HISS predicts that the Y_Hf-V_O associate in monoclinic HfO2 (on the O site with 3 Hf neighbours at a mean 2.08 Å, net spin 0 μB at charge +1 and 1 μB at charge 0, in a metastable form at charge 0) (remark: such values missed their lab check) has a Franck–Condon relaxation energy in charge state +1 after a vertical transition from charge state 0 of 1.38 eV, a Huang–Rhys S of the final charge state +1 after a vertical transition at the geometry of charge state 0 of 43, an effective mode energy in charge state +1, one-dimensional +1/0 configuration coordinate of 28 meV, a Franck–Condon relaxation energy in charge state 0 after a vertical transition from charge state +1 of 1.41 eV, a Huang–Rhys S of the final charge state 0 after a vertical transition at the geometry of charge state +1 of 42 and an effective mode energy in charge state 0, one-dimensional +1/0 configuration coordinate of 29 meV.
r²SCAN predicts that Ag on Cd's site in zinc-blende CdTe (F-43m) (net spin 1 μB at charge 0 and 0 μB at charge -1) (remark: depends on the cell's size; such values missed their lab check) has a Franck–Condon relaxation energy in charge state 0 after a vertical transition from charge state -1 of 0.05 eV, a Huang–Rhys S of the final charge state 0 after a vertical transition at the geometry of charge state -1 of 3.9, an effective mode energy in charge state 0, one-dimensional 0/-1 configuration coordinate of 7 meV, a Franck–Condon relaxation energy in charge state -1 after a vertical transition from charge state 0 of 0.06 eV, a Huang–Rhys S of the final charge state -1 after a vertical transition at the geometry of charge state 0 of 4.3 and an effective mode energy in charge state -1, one-dimensional 0/-1 configuration coordinate of 8 meV.